DFT results

CaBiO₃ [P2₁/c]; r2SCAN meta-GGA; elastic stiffness constant C11 195 GPa; elastic stiffness constant C12 98.0 GPa; elastic stiffness constant C13 73.6 GPa; elastic stiffness constant C22 237 GPa; elastic stiffness constant C23 77.2 GPa; elastic stiffness constant C33 194 GPa
NaTlCu₂F₈ [I422]; r2SCAN meta-GGA; nearest-neighbour Cu–F distance 1.89 Å; nearest-neighbour Tl–F distance 2.27 Å; nearest-neighbour Na–F distance 2.37 Å
Ba₃AgBiO₆ [R3̄c]; HSE06 hybrid DFT; theoretical minimum direct energy gap 3.02 eV; theoretical E_gap with SO coupling 2.73 eV; theoretical lowest direct energy gap with spin–orbit effects 2.99 eV
RbFePaO₅ [C2/c]; r²SCAN+U; nearest-neighbour Fe–O distance 1.80 Å; nearest-neighbour Pa–O distance 2.12 Å; nearest-neighbour Rb–O distance 2.69 Å
Ru₅Al₄Sn [P4/mmm]; r2SCAN meta-GGA; plasma frequency ωp 6.62 eV; Fermi-surface rms average of vF 5.90 ×10⁵ m/s; ρ0 × λ 7.93 ×10⁻¹⁶ Ω m²; ħω_p,min 6.08 eV; largest principal value of ωp 6.87 eV; ρλ product along the best axis 7.05 ×10⁻¹⁶ Ω m²
Mg₉GaSn₂ [P4/mmm]; r2SCAN meta-GGA; imaginary part of the interband dielectric function at 3 eV 12; imaginary part of the interband dielectric function at 5 eV 1.7
MnMoS₄ [P6̄m2]; r²SCAN+rVV10; maximum spin moment within an atomic sphere 2.73 Bohr magnetons
LaAu₆Ga₄ [P6̄m2]; r2SCAN meta-GGA (remark: metallic, and in good metals electrons carry most of the heat); Pugh's ratio B/G 3.98; longitudinal sound velocity vL 3.43 km s⁻¹; transverse acoustic velocity 1.49 km s⁻¹; average sound velocity 1.68 km s⁻¹; TD 189 K; κL,min 0.51 W/m·K
Rb₂HgPb [Cmcm]; r2SCAN meta-GGA; nearest-neighbour Hg–Pb distance 2.86 Å; nearest-neighbour Rb–Hg distance 3.90 Å
Tb(SeO₃)Cl [Pnma]; r2SCAN meta-GGA; energy offset between the first and second valence bands 0.00 eV
AuGeTe [Pmn2₁]; r²SCAN+rVV10; plasma frequency ωp 3.72 eV; Fermi-surface rms average of vF 6.62 ×10⁵ m/s; ρ0 × λ 25.5 ×10⁻¹⁶ Ω m²; ħω_p,min 1.42 eV; largest principal value of ωp 5.02 eV; ρλ product along the best axis 15.6 ×10⁻¹⁶ Ω m²
Mg2Rh4InGe [P4/mmm]; r2SCAN meta-GGA (remark: metallic, and in good metals electrons carry most of the heat); Pugh's ratio B/G 1.93; longitudinal sound velocity vL 5.57 km s⁻¹; transverse acoustic velocity 3.08 km s⁻¹; average sound velocity 3.43 km s⁻¹; TD 417 K; κL,min 1.1 W/m·K
Sr₃Rh₂Sn₄ [C2/m]; r2SCAN meta-GGA; bulk modulus 53 GPa
HfNbAu [P4/nmm]; r2SCAN meta-GGA; elastic stiffness constant C11 222 GPa; elastic stiffness constant C12 117 GPa; elastic stiffness constant C13 126 GPa; elastic stiffness constant C33 246 GPa; elastic stiffness constant C44 51.4 GPa; elastic stiffness constant C66 76.3 GPa
K2CeAcO4 [P2/m]; r²SCAN+U; magnitude of ms(Ce) with SOC 0.92 Bohr magnetons
Ba3AlO5 [I4/mcm]; r2SCAN meta-GGA; electronic density of states at the Fermi level N(EF) 0.51 per eV per atom
BiMg₂HfO₆ [R3]; r²SCAN shifted to the HSE06 gap; RI (long-wavelength limit) 2.20; optical dielectric constant 4.86; n(589 nm) 2.40; long-wavelength refractive-index anisotropy 0.098; birefringence at 589 nm 0.133; photon energy at which the direct absorption coefficient reaches 1 μm⁻¹ 2.51 eV
Sc₄NiRh₂Zn [R3̄m]; r2SCAN meta-GGA; modulus of rigidity 47.2 GPa; elastic modulus (E) 125 GPa; lateral contraction ratio ν 0.33; D_calc 6.29 g/cc; modulus of hydrostatic compression 121 GPa; universal anisotropy index (5G_V/GR + KV/KR − 6) 0.04
Fe7Al3 [C2/m]; r2SCAN meta-GGA; net magnetization 1.7 μB/atom
Ir₇Pt [Fm3̄m]; r2SCAN meta-GGA; theoretical E_gap with SO coupling 0.00 eV
Hg₂ReO₅ [P1̄]; r²SCAN+rVV10 shifted to the HSE06 gap; theoretical excess of the optical onset over the energy gap 0.45 eV; photon energy at which the direct absorption coefficient reaches 10 μm⁻¹ 3.60 eV; direct-transition absorption coefficient α(589 nm) 0.00 per μm; ideal solar cell efficiency for a 0.5 μm thick absorber with direct absorption only 6.0 %
Na₂SrMnCl₆ [R3]; r²SCAN+U+rVV10; E_f -2.1 eV atom⁻¹
Ca₅Ag₄Sn [P4/mmm]; r2SCAN meta-GGA; ρλ figure of merit along the worst transport axis 28.1 ×10⁻¹⁶ Ω m²
Ba₉In₄H [I4/m]; r2SCAN meta-GGA; elastic stiffness constant C11 28.3 GPa; elastic stiffness constant C12 15.6 GPa; elastic stiffness constant C13 11.9 GPa; elastic stiffness constant C33 35.2 GPa; elastic stiffness constant C44 10.8 GPa; elastic stiffness constant C66 5.8 GPa
NbPt₉In₂ [P4/mmm]; r2SCAN meta-GGA (remark: metallic, and in good metals electrons carry most of the heat); Pugh's ratio B/G 2.84; longitudinal sound velocity vL 4.35 km s⁻¹; transverse acoustic velocity 2.13 km s⁻¹; average sound velocity 2.39 km s⁻¹; TD 282 K; κL,min 0.75 W/m·K
C₂₄H₃₀B₂N₂O₂ [P1̄]; r²SCAN+rVV10 shifted to the HSE06 gap; theoretical excess of the optical onset over the energy gap 0.00 eV; photon energy at which the direct absorption coefficient reaches 10 μm⁻¹ 2.44 eV; direct-transition absorption coefficient α(589 nm) 0.00 per μm; ideal solar cell efficiency for a 0.5 μm thick absorber with direct absorption only 8.7 %
Mg₃CuAg₂ [P4/mmm]; r2SCAN meta-GGA; imaginary part of the interband dielectric function at 3 eV 3.8; imaginary part of the interband dielectric function at 5 eV 2.5
TiVSe4 [P2/m]; r²SCAN+rVV10; Bader partial charge averaged over Ti sites 1.68 e; Bader partial charge averaged over V sites 1.41 e; Bader partial charge averaged over Se sites -0.77 e
AgCuPO₄ [I4̄]; r²SCAN+U; Bader partial charge averaged over Ag sites 0.72 e; Bader partial charge averaged over Cu sites 1.26 e; Bader partial charge averaged over P sites 3.86 e; Bader partial charge averaged over O sites -1.46 e
TaSeS [R3m]; r²SCAN+rVV10; luminous transmittance T_lum for a 10 nm thin film 57 %; width of the photon-energy range with hyperbolic dispersion 0.44 eV; mean imaginary part of the interband dielectric function from 800 to 2500 nm 1.6
CrTi₂S₄ [C2/m]; r2SCAN meta-GGA; atomic volume 17 Å3/atom
Ba2ZnAl7 [P-4m2]; r2SCAN meta-GGA; absorption cross section per unit volume of a small sphere in water from 400 to 700 nm 10 μm²/μm³; absorption cross section per unit volume of a small sphere in water from 700 to 1350 nm 5.1 μm²/μm³